Calculated properties

[rev-vdW-DF2] solid Ir(acac)3, molecular crystal, space group P21/c, 4 formula units per primitive cell, hypothetical packing copied from the Cr analogue: average length of the Ir–O bonds = 2.021 Å, closest intermolecular O···H contact = 2.29 Å, closest intermolecular C···H contact = 2.75 Å, closest approach of hydrogen atoms in different molecules = 2.20 Å, closest intermolecular Ir···C contact = 4.34 Å